Simulation summary

According to r2SCAN+rVV10, a 4-atom Mg cluster on α-cristobalite SiO2(101) with 2.4 OSiMe3 and 2.4 OH per nm² (lowest form found, unreacted with the surface) (remark: this method missed its lab check; includes a change of depth between the clusters) has an E_2 + E_2 − EN (adsorbed clusters, N the total number of atoms) of 1.16 eV.